GGA-PBEsol predicts that wurtzite GaN with In on 8.33% of the cation sites (stress-free, one quasi-random Ga44In4N48 cell) (remark: not checked against measurements) has a longitudinal sound speed along c at open circuit of 7.69 km/s.
scalar-relativistic r2SCAN predicts that a single gas-phase pair of neutral Fe and W atoms (lowest electronic state found) has a highest occupied orbital energy (0.3 Å apart) of -5.46 eV, a highest occupied orbital energy (0.35 Å apart) of -6.30 eV, a highest occupied orbital energy (0.4 Å apart) of -5.59 eV, a highest occupied orbital energy (0.45 Å apart) of -4.53 eV, a highest occupied orbital energy (0.5 Å apart) of -4.24 eV and a highest occupied orbital energy (0.6 Å apart) of -3.14 eV.
r2SCAN+rVV10 predicts that the reaction O-H* + O-Ti(OiPr)3* → (O)2Ti(OiPr)2* + iPrOH (later ligand exchange; following O-H* + Ti(OiPr)4 → O-Ti(OiPr)3* + iPrOH; the grafted Ti is bonded to one O and one OH of the surface) on hydroxylated anatase TiO2(001) with 4.7 terminal OH/nm² (1.28 nm² cell) has a Bader charge of the reacting H atom at the transition state of 0.64 e and a Bader charge of the reacting Ti atom at the transition state of 2.30 e.
PBEsol ΔSCF on r2SCAN+rVV10 geometries predicts that an O atom (in C8H11O2Si; bonded to C and Si; accepting an H bond from O) of the adsorbed product of the step O-H* + SiPh(OMe)3 → O-SiPh(OMe)2* + MeOH on a-SiO2 (4.1 OH/nm²) (coverage 0.69 per nm²) (remark: its lab check passed, but had no case like this; one small patch, and a learned potential made the glass; the surface is metastable, as it has a lower form; the product may have lower forms) has a core-level O 1s binding energy (from the vacuum level of the adsorbate-free surface, calibrated to one measured line) of 538.46 eV and a core-level O 1s binding-energy shift (relative to the substrate's own line) of 0.30 eV.
ωB97X-D3(BJ) predicts that the vapor-phase ligand metathesis of TaI5 with Al(C2H5)3 giving Ta(C2H5)I4 and Al(C2H5)2I has a Ta-I distance (reacting bond in the first reactant) of 2.61 Å, a Ta-I Mayer bond order (reacting bond in the first reactant) of 1.26, a Hirshfeld charge on the Ta in the first reactant of 0.34 e, a Al-C distance (reacting bond in the second reactant) of 1.96 Å, a Al-C Mayer bond order (reacting bond in the second reactant) of 1.03 and a Hirshfeld charge on the Al in the second reactant of 0.57 e.
PBE0-D3(BJ)//ωB97X-D3(BJ) predicts that the gas-phase dissociative ionization e⁻ + BF3(OH2) → BF2(OH2)⁺ + F + 2 e⁻ (remark: not checked against measurements) has a thermochemical threshold energy at 0 K of 12.97 eV.
r2SCAN-D4/SMD//B3LYP-D4 gives the aqueous cleavage of the Si-H bond of Si(OSiH3)3-H (a cluster model of silicon's native oxide) by HF2⁻ with NH4⁺ (3 further explicit waters, etchant at 1 mol/L, its parts already together, associative path) (remark: this method missed its lab check) a Gibbs energy barrier at 25 °C (largest rise from the reactants or any minimum reached first) of 65.0 kJ/mol and a log10 of the Eyring rate per bond in s⁻¹ (25 °C, 1 mol/L of preassociated etchant) of 1.4.
r2SCAN+rVV10 gives wurtzite GaN alloyed with Ca and Si at 8.33% and 8.33% of the cation sites, respectively (stress-free, one quasi-random Ga40Ca4Si4N48 cell) a mean Born effective charge of N (perpendicular to c) of -2.65 e and a mean Born effective charge of N (along c) of -2.78 e.
HSE gives Na in an interstitial position (Na_i) in rutile GeO2 (with the pure elements as reservoirs) (remark: a lower state may be missing; not checked against measurements) a formation energy with Fermi level in mid gap of 1.51 eV, a most stable charge with Fermi level in mid gap of 1 e and a formation energy with Fermi level at valence band top (charge +1) of -0.40 eV.
r2SCAN+rVV10 gives substitutional V at the W site in freestanding monolayer 2H-WS2 under 4% biaxial tensile strain (remark: such values missed their lab check) a transition level above valence band (0/-1) of 0.53 eV, a transition level below conduction band (0/-1) of 0.49 eV and a transition level relative to the vacuum level (0/-1) of -5.16 eV.
PBEsol ΔSCF on r2SCAN+rVV10 geometries predicts that an N atom (in C2H6N; bonded to 2 C, and to 2 Mo of the surface) of the adsorbed product of the step SiMe3* → SiMe2* + Me* (earlier: SiMe3(NMe2) dissociates at its bond to NMe2) on clean (110) surface of molybdenum (coverage 0.89 per nm²) (remark: not checked against measurements; the product may have lower forms) has a core-level N 1s binding-energy shift (relative to N bonded to 2 C and Si in gaseous SiMe3(NMe2), after adding the adsorbate-free surface's work function) of -0.50 eV.
binary-encounter-Bethe (BEB) theory on Hartree-Fock orbitals with an ωB97M-V threshold predicts that gaseous TaCl4(OAc) (name: (acetato)tetrachlorotantalum) (remark: not checked against measurements; Hartree-Fock's electronic state may differ from DFT's) has a total electron-impact ionization cross section at 12 eV of 0.0980 Å², a total electron-impact ionization cross section at 15 eV of 1.57 Å², a total electron-impact ionization cross section at 20 eV of 6.21 Å², a total electron-impact ionization cross section at 30 eV of 13.3 Å², a total electron-impact ionization cross section at 50 eV of 19.5 Å² and a total electron-impact ionization cross section at 70 eV of 21.2 Å².